Calculated properties

orthorhombic SnCd₃SSe₃ (Fmm2, no. 42) by PBEsol → volume 23 Å³ per atom
monoclinic Cs₂Tl₃I₄Br (C2/m, no. 12) by HSE06 → volume 50 Å³ per atom
hexagonal Hf₃Nb₃CoSb₂ (P6̄2m, no. 189) by PBEsol → volume 19 Å³ per atom
orthorhombic ZrNiBi (Cmcm, no. 63) by rVV10 → volume 23 Å³ per atom
monoclinic Ru₈Si (C2/m, no. 12) by PBEsol (remark: doubtful: it relaxed to a cell whose proportions differ from the given one's by over 8%) → volume 13 Å³ per atom
orthorhombic TiMoGe₄ (Pmn2₁, no. 31) by PBEsol → volume 16 Å³ per atom
monoclinic Hf₃VS₂Se₆ (Cm, no. 8) by r2SCAN+D3(BJ) → volume 23 Å³ per atom
Hf2Co3Ge (P63/mmc) by PBEsol → volume 14 Å³ per atom
orthorhombic SrCa₂Cr₃Ni₃P₆ (F222, no. 22) by MACE-MPA-0 (machine-learned potential) → volume 17 Å³ per atom
LuZnSn2 (P4/nmm) by r2SCAN+SOC → volume 22 Å³ per atom
rhombohedral Mg₃V₂O₈ (R3̄m, no. 166) by SevenNet-l3i5 (machine-learned potential) → volume 12 Å³ per atom
Cd2Hg4SeS5 (P1) by Stillinger-Weber (force field) → volume 25 Å³ per atom